Calculations on Cd4ZnS5 (Cm, #8) with PW91 yield an electron effective mass of 0.13 electron masses.
With rev-vdW-DF2, we obtain for a sheet of Ge2NBr (Pmn2_1, #31) (2 layers) an electron effective mass of 0.25 electron masses.
With GGA-PBEsol, we obtain for hafnium silicate (Fmmm, #69) an electron effective mass of 0.78 electron masses.
With GGA-PBE, we obtain for InSc3Al2N6 (Cm, #8) an electron effective mass of 0.35 electron masses.
With GGA-PBEsol, we obtain for Ga3AlAs3Sb (Pmm2, #25) an electron effective mass of 0.04 electron masses.
With PBE+D3(BJ), we obtain for a sheet of cadmium chloride (P-4m2, #115) (1 layer) an electron effective mass of 0.57 electron masses.
Experimentally, Bi2Te3 (R-3m) has an electron mass of 0.58 m_e (tetradymite, density-of-states). With r²SCAN+rVV10, we obtain for rhombohedral bismuth telluride an electron effective mass of 0.12 electron masses.
Calculations on Zn5Se4Te (R3m) with GGA-PBEsol yield an electron effective mass of 0.10 electron masses.
Calculations on ZnCdHg2S4 (P-42m, #111) with GGA-PBEsol yield an electron effective mass of 0.06 electron masses.
With GGA-PBEsol, we obtain for Al4SbPAs2 (Pm) (remark: doubtful) an electron effective mass of 0.28 electron masses.
Calculations on Mg2ZnCd2O5 (Cm, #8) with GGA-PBEsol yield an electron effective mass of 0.19 electron masses.
With PBE+D3(BJ), we obtain for CdSnSiGeO7 (P1, #1) an electron effective mass of 0.29 electron masses.
Calculations on YInV2O8 (I-4) with GGA-PBEsol (remark: doubtful) yield an electron effective mass of 2.05 electron masses.
With r²SCAN+D3(BJ), we obtain for a sheet of CdI2-type platinum dioxide (3 layers) an electron effective mass of 0.96 electron masses.
Calculations on GaBAl2N4 (Pm) with PW91 yield an electron effective mass of 0.35 electron masses.
With RPBE, we obtain for Na2TaNbO6 (R3) an electron effective mass of 0.62 electron masses.